Simulation summary

[r2SCAN+rVV10] P21/c ZrO2 co-doped with 3.12% La on the cation sublattice and 1.56% H on the anion sublattice, stress-free, one quasi-random Zr31LaO63H cell: calculated density = 5.844 g/cm^3, effective polar optical phonon frequency = 346 cm⁻¹
[rev-vdW-DF2] solid Fe(C15H23Si2)2 (C15H23Si2 has SMILES C[Si](C)(C)c1cc([Si](C)(C)C)[c-]2ccccc12), molecular crystal, space group P21/c, 4 formula units per primitive cell: calculated density = 1.201 g/cm^3, unique-axis lattice constant = 10.081 Å
[DFT (PBEsol)] Ru in P63/mmc, randomly placed Sb atoms on Ru sites, 12.0 per 100 lattice sites: theoretical density = 12.3 g/cm^3, volumetric strain with respect to the ideal crystal with an equal number of sites (error bar of at least 0.5 percentage points) = 5.9 %
[r2SCAN+rVV10] a-Hf2Si2O5N2, over 5 cells of 110 atoms (remark: a learned potential made the glass): density = 6.20 g/cm³
[r2SCAN+rVV10] t-HfO2:Y (P42/nmc) with 12.5% Y on the cation sublattice and 3.12% charge-compensating V_O on the O sublattice, clamped to the polar phase's (001) plane at +2% biaxial strain, in its own lowest orientation, one quasi-random Hf28Y4O62 cell (remark: the tetragonal cell is distorted, and is tetragonal only on average): calculated density = 9.420 g/cm^3, effective polar optical phonon frequency = 278 cm⁻¹
[DFT (PBEsol)] RuAl in Pm-3m, Si randomly substituted for Al, 6.1 per 100 lattice sites, or 12% of the Al sites: theoretical density = 8.14 g/cm^3, volumetric strain with respect to the ideal crystal with an equal number of sites (error bar of at least 0.5 percentage points) = -0.9 %
[DFT (PBEsol)] Al3Y in P6_3/mmc, disorder due to antisite defects, long-range order parameter 0.00, where 1 is ordered and 0 random (remark: the lattice partly rebuilt itself on relaxing; a cell changed shape, which a film might not allow): theoretical density = 3.50 g/cm^3, volumetric strain with respect to the ideal crystal with an equal number of sites (error bar of at least 0.5 percentage points) = 5.2 %
[r2SCAN+rVV10] polar orthorhombic (Pca21) ZrO2 with Ho on 6.25% of the cation sites and compensating vacancies on 1.56% of the O sites, stress-free, one quasi-random Zr30Ho2O63 cell: calculated density = 6.173 g/cm^3, effective polar optical phonon frequency = 298 cm⁻¹
[r2SCAN+rVV10] P21/c ZrO2 co-doped with 6.25% Sc on the cation sublattice and 3.12% H on the anion sublattice, stress-free, one quasi-random Zr30Sc2O62H2 cell: calculated density = 5.667 g/cm^3, effective polar optical phonon frequency = 360 cm⁻¹
[DFT (PBEsol)] NiSi in Pnma, Co randomly substituted for Ni, 12.0 per 100 lattice sites, or 24% of the Ni sites: theoretical density = 6.16 g/cm^3, volumetric strain with respect to the ideal crystal with an equal number of sites (error bar of at least 0.5 percentage points) = -1.1 %
[DFT (PBEsol)] Mo in Im-3m, Rh randomly substituted for Mo, 12.0 per 100 lattice sites: theoretical density = 10.7 g/cm^3, volumetric strain with respect to the ideal crystal with an equal number of sites (error bar of at least 0.5 percentage points) = -1.1 %
[r2SCAN+rVV10] Si-doped t-Hf0.75Zr0.25O2 (P42/nmc, 6.25% Si on cation sites), stress-free, one quasi-random Hf23Zr7Si2O64 cell (remark: the tetragonal cell is distorted, and is tetragonal only on average): calculated density = 9.155 g/cm^3
[r2SCAN+rVV10] monoclinic (P21/c) HfO2 with Ba on 6.25% of the cation sites and compensating vacancies on 3.12% of the O sites, clamped to the polar phase's (111) plane at -2% biaxial strain, in its own lowest orientation, one quasi-random Hf30Ba2O62 cell (remark: the monoclinic phase is strongly distorted): calculated density = 9.937 g/cm^3, effective polar optical phonon frequency = 303 cm⁻¹
[rev-vdW-DF2] solid Lu(C5Me5)2(allyl), molecular crystal, space group I-4, 4 formula units per primitive cell: calculated density = 1.556 g/cm^3, lattice constant a = 22.276 Å, lattice constant c = 8.371 Å